DFT results

With ωB97M-V/SMD//B3LYP-D4 with no outer waters, we obtain for the aqueous equilibrium [Mg(H2O)6]²⁺ + NH2OH ⇌ [Mg(NH2OH)(H2O)5]²⁺ + H2O (ligand, in any protonation state: hydroxylamine) (remark: this method missed its lab check; the method's mean absolute error on like measurements is 8.1 log units) a common logarithm of the equilibrium binding constant at 25 °C of -1.3 and a Δ_rG° at 25 °C of 7.6 kJ/mol.

Calculations on polar orthorhombic (Pca21) Hf0.5Zr0.5O2 with Ti on 12.5% of the cation sites (stress-free, one quasi-random Hf14Zr14Ti4O64 cell) with LDA yield a ⟨ε^S⟩, static relative permittivity of 26.3, an ε_aa(0) at fixed strain, a being the long axis of 23.1, a static dielectric constant along b at fixed strain of 29.2 and a κ along the polar axis c (static, fixed strain) of 26.7.

Calculations on F in an interstitial position adjacent to substitutional As (F_i–As_Si) in diamond cubic silicon (No. 227) (charge +1, spin 1/2, about Cs symmetry, nucleus: F with 2 Si at 1.73 to 1.84 Å, part of the defect, 1.84 Å from the atom with the most spin) with r2SCAN on HSE06 geometries (remark: this charge is never the stable one; probably depends on the cell's size) yield a spin density integrated over the atom's Voronoi cell of 0.022 electrons.

Calculations on an O vacancy adjacent to a Cl atom occupying an O lattice site (VO–ClO) in alpha-alumina (charge 0, spin 1/2, about C1 symmetry, nucleus: O with 4 Al at 1.82 to 2.01 Å, 2.62 Å from the atom with the most spin) with r2SCAN on HSE06 geometries yield an e²qQ/h for ¹⁷O of 2.09 MHz and a spin density integrated over the atom's Voronoi cell of 0.058 electrons.